First-principles data

crystal, symmetry, system, theory, calculated band gap [eV], measured
MoN, P63/mmc, "+1.6% biaxial strain in the (10-10) plane, other dimensions held", LDA, 0.0, "unstrained MoN (phase not stated): band gap 0 eV (a metal, no gap)"
sphalerite (zinc sulfide), -, -, PBEsol, 2.1, "band gap 3.6 eV (β, 0 K)"